With hybrid DFT (HSE06), we obtain for interstitial H near the interface of SiO2 on the polar faces of Al0.25Ga0.75N (interface 2: amorphous SiO2 on the (000-1) N-terminated face of Al0.25Ga0.75N, site 2.4 Å into the SiO2, bonded to 1 O at q = +1, to 1 Ga at q = -1) (remark: one site in one model; its depth differs with its charge; this method missed its lab check; includes rebonding) a mass-weighted structural difference between the equilibrium geometries in charge states +1 and -1 of 11.3 amu^½ Å.

With hybrid DFT (HSE06), we obtain for Au(In) in bixbyite indium oxide (at the In site with 6 O neighbors (average distance 2.18 Å), spin moment 0 μB in the +2 charge state and 1 μB in the +1 charge state) (remark: one charge is never the lowest (negative U)) a generalised configuration coordinate offset ΔQ between the +2 and +1 charge states of 2.28 amu^½ Å and a max. atomic displacement, +2/+1 of 0.27 Å.

With hybrid DFT (HSE06), we obtain for missing Al atom near the interface of an Al2O3 film on Al0.25Ga0.75N(0001) (0.8-Å depth in Al0.25Ga0.75N relative to interface 1, (0001) (Ga-polar) Al0.25Ga0.75N face adjoining Al2O3, bonded to 3 N plus 1 O atoms) (remark: one site in one model; includes a wider rearrangement of the stack; not converged with the cell's size; this method missed its lab check; includes rebonding) a mass-weighted structural difference between the equilibrium geometries in charge states +1 and -1 of 18.6 amu^½ Å.

Calculations on B on Si's site next to C on Si's site in beta-Si3N4 [P63/m] (net spin 1 μB at charge -2 and 0 μB at charge -3) with hybrid DFT (HSE06) (remark: the pair isn't bound at some charges) yield a generalised configuration coordinate offset ΔQ between the -2 and -3 charge states of 3.51 amu^½ Å and a max. atomic displacement, -2/-3 of 0.76 Å.

Calculations on a nearest-neighbor V(O)–Mg(Hf) pair in ordered Hf0.5Zr0.5O2 [Pc] (O site, 2 Hf + 1 Zr neighbours at a mean 2.11 Å, net moment 0 μB at charge 0 and 1 μB at charge -1) with DD-r2SCAN yield a generalised configuration coordinate offset ΔQ between the 0 and -1 charge states of 2.93 amu^½ Å and a max. atomic displacement, 0/-1 of 0.24 Å.

Calculations on substitutional Zn on an Hf site near the amorphous HfO2/amorphous InGaZnO4 interface (d = 1.3 Å from interface 2 into a-HfO2, local coordination 6 × O) with hybrid DFT (HSE06) (remark: one site in one model; includes a wider rearrangement of the stack; involves a charge at which the stack's own anions bond to each other; this method missed its lab check; includes rebonding) yield a mass-weighted structural difference between the equilibrium geometries in charge states +2 and 0 of 9.3 amu^½ Å.

With hybrid DFT (HSE06), we obtain for interstitial H near the interface of SiO2 on relaxed Si0.25Ge0.75(001) (distance to interface 2 = 5.7 Å, in a-SiO2, CN(O) = 1 at q = +1, CN(Si) = 1 at q = -1) (remark: one site in one model; one charge is only metastable; its depth differs with its charge; this method missed its lab check; includes rebonding) a mass-weighted structural difference between the equilibrium geometries in charge states 0 and -1 of 6.2 amu^½ Å.

With hybrid DFT (HSE06), we obtain for F interstitial near the Si(001) interface with Si4O5N2 (d = 0.6 Å from interface 2 into a-Si4O5N2, bonding: 1 Si (q = +1), 1 Si (q = -1)) (remark: one site in one model; includes a wider rearrangement of the stack; its rebonding leaves an atom further out short of a bond; the defect moves or rebonds away from this site; this method missed its lab check; includes rebonding) a mass-weighted structural difference between the equilibrium geometries in charge states 0 and -1 of 17.3 amu^½ Å.

Calculations on Cr(Ga) in CuAu-type In0.5Ga0.5As (μ_tot(q = 0) = 3 μB, μ_tot(q = -1) = 4 μB) with DD-r2SCAN yield a generalised configuration coordinate offset ΔQ between the 0 and -1 charge states of 2.88 amu^½ Å and a max. atomic displacement, 0/-1 of 0.13 Å.

Calculations on Au on Si's site in 3C-SiC [F-43m] (net spin 3 μB at charge 0 and 2 μB at charge -1) with hybrid DFT (HSE06) (remark: the spin is unsure) yield a generalised configuration coordinate offset ΔQ between the 0 and -1 charge states of 1.04 amu^½ Å and a max. atomic displacement, 0/-1 of 0.06 Å.

With HISS, we obtain for F on O's site in Si2N2O [Cmc21] (net spin 1 μB at charge 0 and 0 μB at charge -1, in a metastable form at charge -1) (remark: one charge is never the lowest (negative U)) a generalised configuration coordinate offset ΔQ between the 0 and -1 charge states of 2.56 amu^½ Å and a max. atomic displacement, 0/-1 of 0.41 Å.

With hybrid DFT (HSE06), we obtain for an O vacancy near the interface of amorphous Al2O3 on ZnO(11-20) (0.8 Å into the amorphous Al2O3 from interface 2, at a site bonded to 2 Al + 1 Zn) (remark: one site in one model; one charge is only metastable; includes a wider rearrangement of the stack; not converged with the cell's size; a lower structure may be missing; this method missed its lab check; includes rebonding) a mass-weighted structural difference between the equilibrium geometries in charge states +2 and 0 of 18.8 amu^½ Å.

With hybrid DFT (HSE06), we obtain for a nearest-neighbor V(Ga)–Fe(Ga) pair in hexagonal gallium nitride (μ_tot(q = 0) = 2 μB, μ_tot(q = -1) = 3 μB) (remark: the spin is unsure; may be a broken-symmetry spin state) a generalised configuration coordinate offset ΔQ between the 0 and -1 charge states of 1.64 amu^½ Å and a max. atomic displacement, 0/-1 of 0.11 Å.

Calculations on Bi on Si's site next to Te on Si's site in diamond cubic Si [Fd-3m] (net spin 1 μB at charge +2 and 0 μB at charge +1) with DFT (r2SCAN) (remark: one charge is never the lowest (negative U); it has rearranged away from the named sites; the pair isn't bound at some charges; one charge would lose its carrier to a band) yield a generalised configuration coordinate offset ΔQ between the +2 and +1 charge states of 8.95 amu^½ Å and a max. atomic displacement, +2/+1 of 0.58 Å.

With DD-r2SCAN, we obtain for As(O) in monoclinic zirconia (3-fold Zr-coordinated O site, mean distance 2.09 Å, total magnetic moment 0 μB for q = +5 and 1 μB for q = +4, metastable configuration for q = +4) (remark: it has rearranged away from the named sites; one charge is never the lowest (negative U)) a generalised configuration coordinate offset ΔQ between the +5 and +4 charge states of 2.62 amu^½ Å and a max. atomic displacement, +5/+4 of 0.17 Å.

Calculations on a nearest-neighbor V(O)–La(Al) pair in alpha-alumina (M_tot = 0 μ_B at q = +2, M_tot = 1 μ_B at q = +1, metastable state at q = +1) with HISS yield a generalised configuration coordinate offset ΔQ between the +2 and +1 charge states of 1.89 amu^½ Å and a max. atomic displacement, +2/+1 of 0.21 Å.

With DD-r2SCAN, we obtain for Bi(La) in hexagonal lanthanum oxide [P-3m1] (μ_tot(q = -1) = 1 μB, μ_tot(q = -2) = 0 μB) (remark: one charge is never the lowest (negative U); the same atoms are lower as another defect) a generalised configuration coordinate offset ΔQ between the -1 and -2 charge states of 4.55 amu^½ Å and a max. atomic displacement, -1/-2 of 0.32 Å.

With DFT (r2SCAN), we obtain for a nearest-neighbor K(i)–C(O) pair in alpha-quartz silica (M_tot = 2 μ_B at q = +1, M_tot = 1 μ_B at q = 0, metastable state at q = +1) a generalised configuration coordinate offset ΔQ between the +1 and 0 charge states of 8.07 amu^½ Å and a max. atomic displacement, +1/0 of 1.13 Å.

With hybrid DFT (HSE06), we obtain for V_O near the orthorhombic HfO2(100)/amorphous SiO2 interface (at a depth of 0.6 Å in amorphous SiO2 from interface 1, with 1 Hf and 1 Si nearest neighbors) (remark: one site in one model; this method missed its lab check; includes rebonding) a mass-weighted structural difference between the equilibrium geometries in charge states +2 and 0 of 18.1 amu^½ Å.

With DFT (r2SCAN), we obtain for W(i) in baddeleyite-type hafnium oxide (μ_tot(q = +3) = 1 μB, μ_tot(q = +2) = 0 μB) a generalised configuration coordinate offset ΔQ between the +3 and +2 charge states of 2.53 amu^½ Å and a max. atomic displacement, +3/+2 of 0.11 Å.

Calculations on an As vacancy near the interface of pseudomorphic In0.5Al0.5As on In0.5Ga0.5As(001) (9.5 Å into the In0.5Ga0.5As from interface 2, at a site bonded to 2 Ga + 2 In) with hybrid DFT (HSE06) (remark: one site in one model; one charge is only metastable; the defect moves or rebonds away from this site; not converged with the cell's size; this method missed its lab check; includes rebonding) yield a mass-weighted structural difference between the equilibrium geometries in charge states -1 and -3 of 12.7 amu^½ Å.

With DFT (r2SCAN), we obtain for Ir(Ti) in rutile titanium dioxide (μ_tot(q = +3) = 2 μB, μ_tot(q = +2) = 3 μB) (remark: the spin is unsure; depends on the cell's size) a generalised configuration coordinate offset ΔQ between the +3 and +2 charge states of 0.90 amu^½ Å and a max. atomic displacement, +3/+2 of 0.05 Å.

With HISS, we obtain for V(B) in h-boron nitride [P63/mmc] (M_tot = 1 μ_B at q = -2, M_tot = 0 μ_B at q = -3, metastable state at q = -2) (remark: an unsure charge correction) a generalised configuration coordinate offset ΔQ between the -2 and -3 charge states of 4.72 amu^½ Å and a max. atomic displacement, -2/-3 of 0.84 Å.

Calculations on a vacancy of Ga next to interstitial H in zinc-blende GaAs [F-43m] (net spin 2 μB at charge 0 and 1 μB at charge -1) with HISS (remark: the spin is unsure) yield a generalised configuration coordinate offset ΔQ between the 0 and -1 charge states of 4.14 amu^½ Å and a max. atomic displacement, 0/-1 of 0.35 Å.